DFT results

## TlCeSe2 (R-3m)
r2SCAN+rVV10 results
mean Bader charge (Tl): 0.56 e
mean Bader charge (Ce): 1.79 e
mean Bader charge (Se): -1.18 e

## Au2SnBi (Pmmn)
r2SCAN+rVV10 results
mean Bader charge (Au): -0.61 e
mean Bader charge (Sn): 0.74 e
mean Bader charge (Bi): 0.48 e

## Y7P3 (P63mc)
r2SCAN+rVV10 results
mean Bader charge (Y): 0.96 e
mean Bader charge (P): -2.20 e

## Mn3Rh13 (Amm2)
r²SCAN results
mean Bader charge (Mn): 0.84 e
mean Bader charge (Rh): -0.19 e